Calculated properties

- Li2Ge2S3 (C2/m), on the lattice of Li2Ge2Se3: rVV10 calculated band gap E_g 0.98 eV
- Ag-Au-Ni-Sn compound AgAuNiSn (P3m1): HISS+SOC calculated band gap E_g 0.00 eV
- Ta-W compound TaW2 (Fd-3m): HSE06 calculated band gap E_g 0.00 eV
- BaAgOH (P4/nmm): r2SCAN calculated band gap E_g 0.00 eV